DD-PBE0 on HSE06 geometries gives an In_Si center in c-silicon (charge 0, spin 1/2, about Cs symmetry, nucleus: Si with 3 Si at 2.33 Å and 1 In at 2.60 Å, with the most spin) (remark: the cell is far too small for this state) a N↑ − N↓ in the atom's Voronoi cell of 0.119 electrons.
DD-PBE0 on HSE06 geometries predicts that the C_i–C_i pair in 4H-silicon carbide [P6_3mc] (4H polytype, charge +1, spin 1/2, about Cs symmetry, nucleus: Si with 5 C at 1.78 to 2.06 Å and 2 Si at 2.64 Å, 1.78 Å from the atom with the most spin) has a N↑ − N↓ in the atom's Voronoi cell of 0.064 electrons.